Calculated properties

- uncovered (111) face of iridium, surface Ir atom (bonded to 9 Ir, and to Ta of the adsorbate; 0.1 Å above the adsorbate-free surface's top heavy atom) beside the adsorbed product of the step TaCl5 → TaCl4* + Cl*, adsorbed at a surface density of 0.98 × 10¹⁴ per cm²: PBEsol ΔSCF on r²SCAN+rVV10 geometries (remark: its lab check passed, but had no case like this; the product may have lower forms) Fermi-referenced Ir 4f7/2 XPS binding energy calibrated to a single measured peak 60.64 eV, Ir 4f7/2 chemical shift referenced to the substrate's own Ir 4f7/2 line -0.16 eV